PET-OMAD-S (machine-learned potential) gives V substituting for Hf in HfZrN2 (P4/mmm) (1 in 8) a substitution energy of 2.18 eV.

RPBE predicts that a Cd-for-Al substitution (Cd_Al) (next to 1 Al and 3 S) in a sheet of Al2SeS (dopant: Cd, 7.14%) (remark: doubtful) has an ionization energy of 5.84 eV.

r²SCAN gives a N-for-C substitution (N_C) in zirconium carbosulfide MAX phase (1 of 8 replaced) a cell parameter a of 3.425 Å, a lattice parameter c of 12.16 Å, a ⟨d_NN⟩ (dopant site, 6-fold coordination) of 2.322 Å and a relative change in volume per atom of -0.441 %.

GGA-PBE predicts that the CrB-type calcium monosilicide (001) surface (3.9 Å thick film) has a near-Fermi-level density of states (DOS, window half-width ≈ 0.2 eV) of 1.225 states/eV per atom.